According to r²SCAN ΔSCF on r²SCAN+rVV10 geometries, a Mo atom (bonded to 8 C, and to 4 Ru of the surface) of intact adsorbed Mo(C6H6)2 on bare (0001)-oriented ruthenium surface (adsorption density 0.99 nm⁻²) (remark: not checked against measurements; partly dissociated, with a bond stretched by over 18%; at best metastable, as a reacted form is lower; less sure for a transition metal in a compound) has a work-function-corrected Mo 3d5/2 binding energy shift vs. Mo with 12 bonded C neighbours in Mo(C$_{6}$H$_{6}$)$_{2}$ vapour (Φ of the adsorbate-free surface added) of 0.58 eV, a Mo 3d5/2 binding-energy shift excluding final-state relaxation, with the pre-adsorption surface work function added (reference: Mo bonded to 12 C in gas-phase Mo(C$_{6}$H$_{6}$)$_{2}$) of 3.46 eV and a final-state (FS) term of the Mo 3d5/2 CLS (ref. Mo bound to 12 C in Mo(C$_{6}$H$_{6}$)$_{2}$ gas, adsorbate-free surface WF added) of -2.88 eV.